Computed values

We ran DFT-r2SCAN on monoclinic Ag5 Bi1 Se6 [C2/m, #12] and found that its ε_2 at 3 eV excluding the intraband (Drude) term is 11 and its ε_2 at 5 eV excluding the intraband (Drude) term is 6.5.
When hexagonal Co3 Mn1 Y2 [P63/mmc, #194] is calculated with DFT-r2SCAN, the ε_2 at 0.5 eV excluding the intraband (Drude) term is 52, the ε_2 at 0.75 eV excluding the intraband (Drude) term is 55, the ε_2 at 1 eV excluding the intraband (Drude) term is 41, the ε_2 at 1.25 eV excluding the intraband (Drude) term is 38, the ε_2 at 1.5 eV excluding the intraband (Drude) term is 29 and the ε_2 at 2 eV excluding the intraband (Drude) term is 21.
We ran DFT-r2SCAN on Au3ZnGa2 [Pmmn] and found that its ε_2 at 0.5 eV excluding the intraband (Drude) term is 56, its ε_2 at 0.75 eV excluding the intraband (Drude) term is 42, its ε_2 at 1 eV excluding the intraband (Drude) term is 51, its ε_2 at 1.25 eV excluding the intraband (Drude) term is 55, its ε_2 at 1.5 eV excluding the intraband (Drude) term is 44 and its ε_2 at 2 eV excluding the intraband (Drude) term is 30.
We ran DFT-r2SCAN on tetragonal B1 N1 Ni1 Sr1 [P4/nmm, #129] and found that its ε_2 at 3 eV excluding the intraband (Drude) term is 7.7 and its ε_2 at 5 eV excluding the intraband (Drude) term is 3.7.
When cubic Al4 La3 Pd4 [I-43m, #217] is calculated with DFT-r2SCAN, the ε_2 at 0.5 eV excluding the intraband (Drude) term is 98, the ε_2 at 0.75 eV excluding the intraband (Drude) term is 43, the ε_2 at 1 eV excluding the intraband (Drude) term is 29, the ε_2 at 1.25 eV excluding the intraband (Drude) term is 23, the ε_2 at 1.5 eV excluding the intraband (Drude) term is 21 and the ε_2 at 2 eV excluding the intraband (Drude) term is 17.
When tetragonal Ir4 Nb5 Rh1 [P4/mmm, #123] is calculated with DFT-r2SCAN, the ε_2 at 3 eV excluding the intraband (Drude) term is 25 and the ε_2 at 5 eV excluding the intraband (Drude) term is 14.
We ran DFT-r2SCAN on MgTiNiPt [F-43m] and found that its ε_2 at 3 eV excluding the intraband (Drude) term is 16 and its ε_2 at 5 eV excluding the intraband (Drude) term is 6.1.
When orthorhombic N3 Nb1 P1 [Amm2, #38] is calculated with DFT-r2SCAN, the ε_2 at 0.5 eV excluding the intraband (Drude) term is 0.00, the ε_2 at 0.75 eV excluding the intraband (Drude) term is 0.00, the ε_2 at 1 eV excluding the intraband (Drude) term is 0.00, the ε_2 at 1.25 eV excluding the intraband (Drude) term is 0.00, the ε_2 at 1.5 eV excluding the intraband (Drude) term is 0.04 and the ε_2 at 2 eV excluding the intraband (Drude) term is 3.7.
When θ-CuAl2 is calculated with DFT-r2SCAN, the ε_2 at 3 eV excluding the intraband (Drude) term is 14 and the ε_2 at 5 eV excluding the intraband (Drude) term is 4.6.
We ran DFT-r2SCAN on TmRu3B2 [P6/mmm] and found that its ε_2 at 3 eV excluding the intraband (Drude) term is 15 and its ε_2 at 5 eV excluding the intraband (Drude) term is 8.3.
We ran DFT-r2SCAN on orthorhombic Ag3 La3 Pd2 [Cmcm, #63] and found that its ε_2 at 0.5 eV excluding the intraband (Drude) term is 70, its ε_2 at 0.75 eV excluding the intraband (Drude) term is 48, its ε_2 at 1 eV excluding the intraband (Drude) term is 34, its ε_2 at 1.25 eV excluding the intraband (Drude) term is 25, its ε_2 at 1.5 eV excluding the intraband (Drude) term is 18 and its ε_2 at 2 eV excluding the intraband (Drude) term is 14.
We ran r²SCAN+U on GdNiO3 [R-3c] and found that its ε_2 at 0.5 eV excluding the intraband (Drude) term is 4.1, its ε_2 at 0.75 eV excluding the intraband (Drude) term is 4.6, its ε_2 at 1 eV excluding the intraband (Drude) term is 6.4, its ε_2 at 1.25 eV excluding the intraband (Drude) term is 7.0, its ε_2 at 1.5 eV excluding the intraband (Drude) term is 6.2 and its ε_2 at 2 eV excluding the intraband (Drude) term is 4.7.
When tetragonal Co1 Fe1 Ga2 [I4/mmm, #139] is calculated with DFT-r2SCAN, the ε_2 at 0.5 eV excluding the intraband (Drude) term is 18, the ε_2 at 0.75 eV excluding the intraband (Drude) term is 30, the ε_2 at 1 eV excluding the intraband (Drude) term is 26, the ε_2 at 1.25 eV excluding the intraband (Drude) term is 32, the ε_2 at 1.5 eV excluding the intraband (Drude) term is 31 and the ε_2 at 2 eV excluding the intraband (Drude) term is 21.
When hexagonal Cu1 P2 Zr6 [P-62m, #189] is calculated with DFT-r2SCAN, the ε_2 at 0.5 eV excluding the intraband (Drude) term is 49, the ε_2 at 0.75 eV excluding the intraband (Drude) term is 26, the ε_2 at 1 eV excluding the intraband (Drude) term is 30, the ε_2 at 1.25 eV excluding the intraband (Drude) term is 33, the ε_2 at 1.5 eV excluding the intraband (Drude) term is 26 and the ε_2 at 2 eV excluding the intraband (Drude) term is 23.
We ran DFT-r2SCAN on PdPt4Cu4 [I4/mmm] and found that its ε_2 at 0.5 eV excluding the intraband (Drude) term is 115, its ε_2 at 0.75 eV excluding the intraband (Drude) term is 63, its ε_2 at 1 eV excluding the intraband (Drude) term is 51, its ε_2 at 1.25 eV excluding the intraband (Drude) term is 35, its ε_2 at 1.5 eV excluding the intraband (Drude) term is 28 and its ε_2 at 2 eV excluding the intraband (Drude) term is 16.
When rhombohedral Al7 La3 Mg2 [R-3m, #166] is calculated with DFT-r2SCAN, the ε_2 at 0.5 eV excluding the intraband (Drude) term is 76, the ε_2 at 0.75 eV excluding the intraband (Drude) term is 64, the ε_2 at 1 eV excluding the intraband (Drude) term is 56, the ε_2 at 1.25 eV excluding the intraband (Drude) term is 44, the ε_2 at 1.5 eV excluding the intraband (Drude) term is 30 and the ε_2 at 2 eV excluding the intraband (Drude) term is 31.
When tetragonal As1 Eu4 Se3 [I4/mmm, #139] is calculated with r²SCAN+rVV10, the ε_2 at 0.5 eV excluding the intraband (Drude) term is 4.9, the ε_2 at 0.75 eV excluding the intraband (Drude) term is 2.5, the ε_2 at 1 eV excluding the intraband (Drude) term is 2.4, the ε_2 at 1.25 eV excluding the intraband (Drude) term is 3.1, the ε_2 at 1.5 eV excluding the intraband (Drude) term is 4.1 and the ε_2 at 2 eV excluding the intraband (Drude) term is 2.8.
We ran DFT-r2SCAN on orthorhombic La2 Pt3 [Cmce, #64] and found that its ε_2 at 3 eV excluding the intraband (Drude) term is 16 and its ε_2 at 5 eV excluding the intraband (Drude) term is 9.7.
When orthorhombic Cu2 Mg1 Y2 [Immm, #71] is calculated with DFT-r2SCAN, the ε_2 at 3 eV excluding the intraband (Drude) term is 5.0 and the ε_2 at 5 eV excluding the intraband (Drude) term is 4.2.
When TaNiRh2 [P4/mmm] is calculated with DFT-r2SCAN, the ε_2 at 0.5 eV excluding the intraband (Drude) term is 13, the ε_2 at 0.75 eV excluding the intraband (Drude) term is 27, the ε_2 at 1 eV excluding the intraband (Drude) term is 26, the ε_2 at 1.25 eV excluding the intraband (Drude) term is 30, the ε_2 at 1.5 eV excluding the intraband (Drude) term is 30 and the ε_2 at 2 eV excluding the intraband (Drude) term is 40.
We ran DFT-r2SCAN on tetragonal Sn1 Y2 Zn2 [P4/mbm, #127] and found that its ε_2 at 0.5 eV excluding the intraband (Drude) term is 26, its ε_2 at 0.75 eV excluding the intraband (Drude) term is 22, its ε_2 at 1 eV excluding the intraband (Drude) term is 34, its ε_2 at 1.25 eV excluding the intraband (Drude) term is 36, its ε_2 at 1.5 eV excluding the intraband (Drude) term is 24 and its ε_2 at 2 eV excluding the intraband (Drude) term is 23.
We ran r²SCAN+rVV10 on tetragonal In1 Se4 Y5 [I4/m, #87] and found that its ε_2 at 3 eV excluding the intraband (Drude) term is 6.9 and its ε_2 at 5 eV excluding the intraband (Drude) term is 5.4.
When tetragonal Au8 Ca1 Zn4 [I4/mmm, #139] is calculated with DFT-r2SCAN, the ε_2 at 3 eV excluding the intraband (Drude) term is 4.7 and the ε_2 at 5 eV excluding the intraband (Drude) term is 5.3.
When hexagonal Ni1 P1 Tm1 [P63/mmc, #194] is calculated with DFT-r2SCAN, the ε_2 at 0.5 eV excluding the intraband (Drude) term is 23, the ε_2 at 0.75 eV excluding the intraband (Drude) term is 15, the ε_2 at 1 eV excluding the intraband (Drude) term is 17, the ε_2 at 1.25 eV excluding the intraband (Drude) term is 15, the ε_2 at 1.5 eV excluding the intraband (Drude) term is 13 and the ε_2 at 2 eV excluding the intraband (Drude) term is 16.